Calculated properties

According to ωB97X-D3(BJ), gaseous InBr3(C2H4)⁺ (doublet, cation of: tribromo(ethylene)indium) has a maximum Hirshfeld atomic spin population for Br of 0.50 and a Hirshfeld spin population on the ethylene ligand of 0.00.
According to ωB97X-D3(BJ), gaseous InBr3(thf)⁺ (doublet, cation of: tribromo(tetrahydrofuran)indium) has a maximum Hirshfeld atomic spin population for Br of 0.50 and a Hirshfeld spin population on the tetrahydrofuran ligand of 0.00.
According to ωB97X-D3(BJ), gaseous BBr3(OMe2)⁺ (doublet, cation of: tribromo(dimethyl ether)boron) has a maximum Hirshfeld atomic spin population for Br of 0.49 and a Hirshfeld spin population on the dimethyl ether ligand of 0.01.
At the ωB97X-D3(BJ) level, gaseous AlBr3(OMe2)⁺ (doublet, cation of: tribromo(dimethyl ether)aluminium) shows a maximum Hirshfeld atomic spin population for Br of 0.50 and a Hirshfeld spin population on the dimethyl ether ligand of 0.00.
At the ωB97X-D3(BJ) level, gaseous InBr3(py)⁺ (doublet, cation of: tribromo(pyridine)indium) shows a maximum Hirshfeld atomic spin population for Br of 0.50 and a Hirshfeld spin population on the pyridine ligand of 0.00.
According to ωB97X-D3(BJ), gaseous InBr3(NCMe)⁺ (doublet, cation of: (acetonitrile)tribromoindium) has a maximum Hirshfeld atomic spin population for Br of 0.50 and a Hirshfeld spin population on the acetonitrile ligand of 0.00.
According to ωB97X-D3(BJ), gaseous GaBr3(CO)⁺ (doublet, cation of: tribromo(carbonyl)gallium) has a maximum Hirshfeld atomic spin population for Br of 0.50 and a Hirshfeld spin on the bound CO of 0.00.